First-principles data

Within r2SCAN shifted to the HSE06 gap, Ba2PO4I in No. 14 is found to have a long-wavelength refractive index of 1.76, an electronic part of the relative permittivity (εel) of 3.11, a n(589 nm) of 1.79, a zero-frequency electronic birefringence Δn(0) of 0.027, a birefringence value (Δn) at λ = 589 nm of 0.030 and an Abbe number (νd) of 37.
Mg14FeZn in Amm2 was studied in r2SCAN meta-GGA, where its iron 3d density of states at the Fermi energy per eV per iron atom equals 1.55 and its zinc 3d density of states at the Fermi energy per eV per zinc atom equals 0.005.